DFT results

Formula  System  Method  Remark  Result
bare Si0.5Ge0.5(100), with buckled dimers (p(2×2))  surface Si atom (bonded to Si and 2 Ge, and to C of the adsorbate; 0.7 Å below the adsorbate-free surface's top heavy atom) beside intact adsorbed CO, coverage 0.82 per nm²  HSE06 ΔSCF on r²SCAN+rVV10 geometries  one random arrangement of the alloy  Si 2p3/2 binding energy (referenced to the vacuum level of the adsorbate-free surface, calibrated to one measured line) 104.90 eV; silicon 2p3/2 core-electron binding energy shift (ΔCEBE) from the same level in the substrate 0.67 eV
hydrogen-passivated Si(110) surface with one H per outermost Si atom  surface Si atom (bonded to 3 Si, and to Cl of the adsorbate; 2.1 Å below the adsorbate-free surface's top heavy atom) beside reacted ClF3 (split into Cl (on Si) and 3 × F (on Si)), coverage 0.80 × 10¹⁴ cm⁻²  r²SCAN ΔSCF on r²SCAN+rVV10 geometries  other products may be lower  Si 2p3/2 binding energy (referenced to the vacuum level of the adsorbate-free surface, calibrated to one measured line) 104.72 eV; silicon 2p3/2 core-electron binding energy shift (ΔCEBE) from the same level in the substrate 0.83 eV; initial-state contribution to the substrate-referenced silicon 2p3/2 binding-energy shift 0.63 eV; final-state contribution to the Si 2p3/2 core-level shift relative to the substrate peak 0.20 eV